{"compound": "CoFe", "space_group": "Pm-3m", "system": "in shear on (110) along [1-11], other stresses relaxed", "method": "PBEsol", "shortest Co-Co distance (among the unstrained crystal's neighbours, at the highest stress) [Å]": 2.62, "longest Co-Co distance (among the unstrained crystal's neighbours, at the highest stress) [Å]": 3.09, "shortest Fe-Fe distance (among the unstrained crystal's neighbours, at the highest stress) [Å]": 2.62, "longest Fe-Fe distance (among the unstrained crystal's neighbours, at the highest stress) [Å]": 3.09, "shortest Co-Fe distance (among the unstrained crystal's neighbours, at the highest stress) [Å]": 2.4, "longest Co-Fe distance (among the unstrained crystal's neighbours, at the highest stress) [Å]": 2.49}